Simulation summary

Calculations on a Co atom occupying a La lattice site in hexagonal lanthanum sesquioxide (#164) with r²SCAN (remark: this charge state isn't settled) yield a Bader charge of the Co atom (defect charge -4) of -0.07 e.

Calculations on a Co atom occupying an Y lattice site in rhombohedral yttrium oxide fluoride (#166) with r²SCAN (remark: this charge state isn't settled) yield a Bader charge of the Co atom (defect charge +3) of 1.73 e.